Computed values

[r2SCAN molecular dynamics] clean Pt(111) surface, one impact of a neutral 6.8 eV Xe atom, incident axis tilted 30° from the surface normal, two top-layer Pt atoms 1.00 and 1.90 Å off axis, slab T = 0 K (remark: not checked against measurements; one trajectory, not a mean): final kinetic energy of the scattered Xe atom = 2.05 eV, ratio of outgoing to incoming kinetic energy for scattered xenon = 30.1 %, Xe reflection angle (from the surface normal) = 41 °, total scattering angle of reflected Xe with respect to the incident beam direction = 114 °